First-principles data

reduced-density amorphous InGaZnO₄ (ρ = 5.53 g cm⁻³), O atom (neighbours Ga at 1.84 Å (which has 3 O), Zn at 1.94 Å (4 O), Zn at 1.95 Å (4 O), Zn at 2.36 Å (5 O); 3.33 Å from the defect) at an O vacancy (charge 0; the missing O was bonded to 2 Ga and 3 Zn; nearest metals Zn at 1.7 Å, Ga at 1.7 Å, Ga at 2.3 Å, Zn at 2.4 Å and Zn at 2.5 Å) by HSE06 ΔSCF on r2SCAN geometries (remark: not checked against measurements; a learned potential made the glass) → XPS chemical shift ΔE_b of the O 1s level relative to its mean in the defect-free film -0.50 eV
quartz-type GeO₂, vacancy-mediated chlorine diffusion on the oxygen sublattice, path: the lowest for long-range travel along one line, charge +1 by r²SCAN (remark: a rival form or path lies close; not checked against measurements) → migration barrier at a hydrostatic volumetric strain of -1.5% 3.540 eV, migration barrier at a hydrostatic volumetric strain of +1.5% 3.545 eV, hopping barrier for (001) biaxial strain of -2% 3.573 eV, hopping barrier for (001) biaxial strain of +2% 3.504 eV, E_m under [100] uniaxial stress at -1% strain (most favourable orientation) 3.556 eV, E_m under [100] uniaxial stress at +1% strain (most favourable orientation) 3.559 eV
amorphous AlN, reaction Al-N + HF → Al-F + H-N of one molecule with one Al-N bond, at one 2.09 Å bond picked for a low transition state, with the attacked Al bonded to 4 N, and the leaving N to 4 Al at angles of 107°, 107° and 130° to the bond, in the product by r2SCAN+rVV10 (remark: a learned potential made the glass; other bonds change too; the molecule falls apart with no barrier) → attacked-Al Bader charge 2.40 e, AIM charge on the departing nitrogen atom -2.00 e, net atomic charge of the molecule's F from Bader analysis -0.93 e, AIM charge on the hydrogen atom being transferred 0.36 e
reaction IrCp(CO)2* → IrCp(CO)* + CO* on Ir(211) by optB88-vdW//rev-vdW-DF2 (remark: the same calculation in rev-vdW-DF2 missed its lab check; a pose with a barely broken bond is lower; it probably has a faster way to split) → activation energy from the adsorbed reactant 0.05 eV